Calculated properties

PET-MAD-S 1.6 (machine-learned potential) run on TlCNS in Pbcm, (010) surface, 16.7 Å film finished: surface energy per unit area = 0.18 J m⁻²
HSE06 run on MnCo3Ga2 in Cmmm, (010) surface, 17.8 Å film (remark: doubtful: it includes the strain energy of another functional's geometry) finished: surface energy per unit area = 0.90 J m⁻²
mBEEF run on Mg4La2PtCu in Amm2, (010) surface, 8.7 Å film (remark: doubtful: it includes the strain energy of another functional's geometry) finished: surface energy per unit area = 0.95 J m⁻²
PET-OMAD-S (machine-learned potential) run on Pb3Sn2Se2Te3(100) surface in C2/m, No. 12, 12.8 Å thick layer finished: surface energy per unit area = 0.42 J m⁻²
HSE06 run on TaGeSb(100) surface in P4/nmm, No. 129, 5.6 Å thick layer (remark: doubtful: it includes the strain energy of another functional's geometry) finished: surface energy per unit area = 1.78 J m⁻²
BEEF-vdW run on SrAgZn2In(010) surface in Imm2, No. 44, 8.7 Å thick layer (remark: doubtful: it includes the strain energy of another functional's geometry) finished: surface energy per unit area = 0.66 J m⁻²
r²SCAN run on Heusler ZrNi2Ga(110) surface in Fm-3m, No. 225, 8.5 Å thick layer finished: surface energy per unit area = 1.65 J m⁻²
r²SCAN+SOC run on Hf3Se4 in C2/m, (110) surface, 13.7 Å film (remark: doubtful: it includes the strain energy of another functional's geometry) finished: surface energy per unit area = 0.81 J m⁻²
PBEsol run on RhCo(10-10) surface in P-3m1, No. 164, 11.3 Å thick layer finished: surface energy per unit area = 2.59 J m⁻²
LDA run on ZrTi4Ir in C2/m, (010) surface, 9.0 Å film (remark: doubtful: it includes the strain energy of another functional's geometry) finished: surface energy per unit area = 2.01 J m⁻²
PET-OMat-S (machine-learned potential) run on HoTl3 in Pm-3m, (111) surface, 10.8 Å film finished: surface energy per unit area = 0.52 J m⁻²
HSE06 run on NiAgCu2(100) surface in I4/mmm, No. 139, 5.6 Å thick layer (remark: doubtful: it includes the strain energy of another functional's geometry) finished: surface energy per unit area = 1.37 J m⁻²
LDA run on Cr2InCl6 in P-31m, (11-20) surface, 12.4 Å film (remark: doubtful: it includes the strain energy of another functional's geometry) finished: surface energy per unit area = 0.30 J m⁻²
vdW-DF2 run on Ti2Sn(001) surface in I4/mmm, No. 139, 4.5 Å thick layer (remark: doubtful: it includes the strain energy of another functional's geometry) finished: surface energy per unit area = 2.38 J m⁻²
r²SCAN run on ordered Hg0.5Zn0.5S(11-20) surface in R3m, No. 160, 7.9 Å thick layer finished: surface energy per unit area = 0.29 J m⁻²
PBEsol run on CaLaS2(110) surface in P4/mmm, No. 123, 11.5 Å thick layer finished: surface energy per unit area = 0.60 J m⁻²
r²SCAN run on Gd2S3(001) surface in Pnma, No. 62, 15.1 Å thick layer (remark: doubtful: it includes the strain energy of another functional's geometry) finished: surface energy per unit area = 1.19 J m⁻²
HSE06 run on ordered In0.5Ga0.25Al0.25Te(100) surface in I-42m, No. 121, 8.3 Å thick layer finished: surface energy per unit area = 0.12 J m⁻²
r²SCAN run on ordered FrBr0.4I0.6(110) surface in C2/m, No. 12, 5.1 Å thick layer finished: surface energy per unit area = 0.17 J m⁻²
PET-OMat-S (machine-learned potential) run on Mg2AuSn(110) surface in P4/mmm, No. 123, 11.5 Å thick layer finished: surface energy per unit area = 0.60 J m⁻²
PET-OMAD-S (machine-learned potential) run on Ba2PtAuAl4(010) surface in Amm2, No. 38, 4.3 Å thick layer finished: surface energy per unit area = 1.02 J m⁻²
HISS run on Mg2CdS2Se in Cmc21, (010) surface, 3.6 Å film (remark: doubtful: it includes the strain energy of another functional's geometry) finished: surface energy per unit area = 0.39 J m⁻²
r²SCAN run on PdPtAs4(001) surface in P21/c, No. 14, 12.0 Å thick layer finished: surface energy per unit area = 1.05 J m⁻²
r²SCAN+rVV10 run on Ca2PtO4(100) surface in Pbam, No. 55, 5.7 Å thick layer finished: surface energy per unit area = 2.16 J m⁻²